Task: estimate the rev-vdW-DF2 result for CH₃CHCH₂ on the Si-terminated PtSi(011) surface (axes b < a < c) with a precoverage of 12.7 Pt per nm² (A = 1.58 nm²) (remark: the surface itself rearranges; the layer rearranges into a lower form than its reference; the layer has a lower arrangement that the search missed; the layer is metastable).
Answer: minimum adsorbate–surface C–Pt distance 2.12 Å, maximum C-H bond length within the adsorbate 1.11 Å and longest C-C bond length in the adsorbate 1.51 Å

Task: estimate the rev-vdW-DF2 result for CCHCHO/Pt(111).
Answer: minimum adsorbate–surface C–Pt distance 1.96 Å, minimum adsorbate–surface O–Pt distance 2.15 Å, longest C-C bond length in the adsorbate 1.45 Å, maximum C-H bond length within the adsorbate 1.11 Å and C-O bond length of the adsorbed species 1.25 Å